hexagonal boron nitride, defect pair of a substitutional C impurity at the N site and a H interstitial, at the measured lattice, charge -1, spin 1/2, about C3v symmetry, nucleus: B with 3 N at 1.48 Å and 1 H at 1.55 Å, 1.55 Å from the atom with the most spin by hybrid DFT (HSE06) (remark: this charge is never the stable one) -> e²qQ/h for ¹¹B 1.35 MHz, asymmetry of the EFG tensor 0.00, site spin magnetisation (Voronoi-cell integration) 0.186 electrons, s-orbital spin population in the atom's PAW sphere 0.020 electrons, local p-channel spin population (PAW-sphere projection) 0.152 electrons